FeMn3Al4 [P4/mmm, #123] | LDA | net moment: 0.9 μB/atom
NaLiZrSe3 [C2/m, #12] | r2SCAN | lowest optical phonon at the zone centre (negative if imaginary): 65.73 cm⁻¹
Pb2CGe [Fmm2, #42] | BEEF-vdW | density of states within about 0.2 eV of the Fermi level: 0.372 states/eV per atom | mean Fermi velocity: 6.722 10⁵ m/s
PtGeSTe [C2/m] | r2SCAN | lowest optical phonon at the zone centre (negative if imaginary): 35.99 cm⁻¹
Ga6As5Sb [P-4m2, #115], using the Al6As5Sb cell parameters | HSE06 | computed band gap: 1.0 eV
YAl2N3 [Imm2] | SCAN+rVV10 | volume: 12 Å³/atom
Cs2NiF5 [P4/mmm, #123], -2.4% [001] uniaxial strain | PBEsol | net moment: 0.0 μB/atom
AgHg2InTe4 [I-42m, #121] | PET-OMAD-S (machine-learned potential) (remark: without LO-TO splitting) | top optical phonon: 160 cm-1
CuSiO3 [Pmma, #51], +1.5% [010] uniaxial strain | rVV10 (remark: not the ground state) | largest spin moment on one atom: 0.665 μB | energy relative to the unstrained cell: 2.605 meV/atom | uniaxial stress, positive in tension: 4.713 GPa
TiIn3N4 [Pm] | PBEsol (remark: without LO-TO splitting) | top optical phonon: 589 cm-1
Sc2WB6 [P6/mmm, #191] | PET-OMAD-S (machine-learned potential) | bulk modulus: 222 GPa
monoclinic Y2O3 | r2SCAN+D3(BJ) | computed smallest direct gap: 4.780 eV; vs experiment: Y2O3 (Ia-3): band gap 5.7 eV
Rb2AsOF5 [I4mm, #107] | vdW-DF2 (remark: without LO-TO splitting) | top optical phonon: 782 cm-1
W4MoC4 [I4/m] | LDA (remark: doubtful: it includes the strain energy of another functional's geometry) | energy of formation: 0.0 eV/atom
LiScPb2O6 [R3], +0.8% uniaxial strain along [11-20] | r2SCAN | volume: 13 Å³/atom
Pb6CdS7 [I4/mmm, #139] | HSE06 | lowest optical phonon at the zone centre (negative if imaginary): -73.61 cm⁻¹
YSeCl [Pmmn] | rVV10 | volume: 29 Å³/atom
InAsS4 [I-4, #82] | PBEsol | static permittivity: 11
CdSnSiO5 [C2/c, #15], at 16 GPa | r2SCAN | computed smallest direct gap: 3.740 eV
WNb2 [P-1] | PBEsol | density of states within about 0.2 eV of the Fermi level: 0.932 states/eV per atom
BaCa2O3 [Immm] | PBEsol | hole mass (harmonic mean over directions): 0.876 m_e | shear modulus (Hill average): 37.28 GPa | Young's modulus (Hill average): 97.78 GPa | Poisson's ratio (Hill average): 0.311 | longitudinal speed of sound in a polycrystal: 5.538 km/s
BeZn5SSe5 [Pm, #6], at 1 GPa | r2SCAN | volume: 21 Å³/atom
Be3HgTe4 [P-43m, #215], (110) plane strained biaxially by +3%, remaining dimensions unchanged | LDA (remark: doubtful) | static permittivity: 12
KRhSe2 [R3m, #160] | PBEsol | elastic Debye temperature: 270.2 K